Computed values

monoclinic HfO₂, vanadium substituting for Hf, net magnetization 2 μB (q = -1), 3 μB (q = -2); HSE06 hybrid DFT (remark: the host also self-traps holes; such values missed their lab check); emission width at 0 K (hole capture at charge -2) 0.53 eV
4H-CSi, F–vacancy defect pair (F_{C}–v_{Si}), on the hexagonal site of C and the quasi-cubic site of Si, magnetic moment 0 μB at charge -1 and 1 μB at charge -2, metastable configuration at charge -2; DD-r²SCAN (remark: a lower electronic state was found; such values missed their lab check); emission width at 0 K (hole capture at charge -2) 0.47 eV
monoclinic GaInO₄Zn in P2/m, Ir substituting for Ga (Ir_{Ga}), cation-ordered cell, M = 1 μB at charge +3, M = 0 μB at charge +2; DD-r²SCAN (remark: such values missed their lab check); emission width at 0 K (electron capture at charge +3) 0.48 eV
beta-N₄Si₃, Pt in an interstitial position (Ptᵢ), net magnetization 1 μB (q = -1), 0 μB (q = -2); DD-r²SCAN (remark: one charge is never the lowest (negative U); such values missed their lab check); emission width at 0 K (electron capture at charge -1) 0.61 eV; emission width at 0 K (hole capture at charge -2) 0.59 eV
hexagonal GaN, Si substituting for N (Si_{N}), net magnetization 1 μB (q = 0), 0 μB (q = -1); r2SCAN meta-GGA (remark: such values missed their lab check); emission width at 0 K (electron capture at charge 0) 0.37 eV; emission width at 0 K (hole capture at charge -1) 0.35 eV
diamond cubic Si in Fd3̄m, Au–F defect pair (Au_{Si}–Fᵢ), net magnetization 1 μB (q = +1), 2 μB (q = 0); HISS (remark: it has rearranged away from the named sites; the spin is unsure; such values missed their lab check); emission width at 0 K (electron capture at charge +1) 0.09 eV; emission width at 0 K (hole capture at charge 0) 0.10 eV
beta-Ga₂O₃, Ag substituting for Ga (Ag_{Ga}), Ga site with O coordination number 6 and average bond distance 2.00 Å, supercell moment 1 μB for charge -1, 0 μB for charge -2; HSE06 hybrid DFT (remark: the host also self-traps holes; such values missed their lab check); emission width at 0 K (hole capture at charge -2) 0.49 eV
alpha-Al₂O₃, Ru substituting for Al (Ru_{Al}), net magnetization 1 μB (q = 0), 0 μB (q = -1); HISS (remark: such values missed their lab check); emission width at 0 K (electron capture at charge 0) 0.74 eV; emission width at 0 K (hole capture at charge -1) 0.75 eV